DFT (PBEsol) gives Ba3ZrHf2O9 (P4/mmm) a formation energy from the elements of -3.49 eV per atom. PBE+D3(BJ) predicts that orthorhombic AlB3N2As2 (Imm2, no. 44) has a mean density of states in a window of roughly ±0.2 eV centred on EF of 0.042 states/eV per atom. PBE+D3(BJ) predicts that NbMo3Se8 (Pmm2) (+3% uniaxial strain along [001]) has a calculated band-gap energy of 0.00 eV. DFT (r2SCAN) gives K5Sr2Bi3 (I4/mmm) an atomic volume of 43.9 A^3/atom. DFT (PBEsol) gives orthorhombic In7Au4Sb (Amm2, no. 38) ([010] axis strained uniaxially by +3%) a unit-cell parameter a of 4.605 Å, a cell parameter along the b axis of 9.605 Å, a c-axis lattice parameter of 12.94 Å, a volumetric mass density of 9.938 g/cm^3, an average distance from each atom to its closest neighbor of 2.827 Å and a shortest Sb–X distance (X in the first shell) of 2.841 Å. GFN1-xTB (tight binding) predicts that zinc-blende SiGe (F-43m) (+0.8% biaxial strain in the (001) plane) has an elastic strain energy of 1.062 meV per atom and a direction-averaged in-plane stress σip (positive for tension) of 0.910 GPa. PET-OMAD-S (machine-learned potential) gives trigonal Al3PAs2 (P3m1, no. 156) a lowest Γ-point phonon frequency excluding acoustic modes (imaginary reported as negative) of 45.33 1/cm. DFT (PBE) predicts that trigonal Si2CGe (P3m1, no. 156) has a mean density of states in a window of roughly ±0.2 eV centred on EF of 0.237 states/eV per atom.